{"compound": "GaP", "system": "Cd-for-Ga substitution adjacent to a Mg-for-Ga substitution (Cd_Ga–Mg_Ga), charge -1, spin 1/2, about Cs symmetry, nucleus: P with 2 Ga at 2.30 to 2.31 Å, 1 Mg at 2.49 Å and 1 Cd at 2.52 Å, with the most spin", "method": "PBEsol on HSE06 geometries", "remark": "the isotropic part lacks core polarization; in a test radical the isotropic part was over 25% off the all-electron value", "isotropic ³¹P hyperfine coupling constant [MHz]": 45.5, "anisotropic part of the ³¹P hyperfine tensor, (A∥ − a_iso)/2 [MHz]": 79.3}
{"compound": "zinc-blende InP", "space_group": "F-43m", "system": "O on P's site next to Si on In's site, charge +1, spin 1/2, about Cs symmetry, nucleus: P with 4 In at 2.54 to 2.57 Å, 2.54 Å from the atom with the most spin, mean of 2 alike", "method": "PBEsol on HSE06 geometries", "remark": "this charge is never the stable one; the isotropic part lacks core polarization; in a test radical the isotropic part was over 25% off the all-electron value", "isotropic ³¹P hyperfine coupling constant [MHz]": 55.7, "anisotropic part of the ³¹P hyperfine tensor, (A∥ − a_iso)/2 [MHz]": 14.5}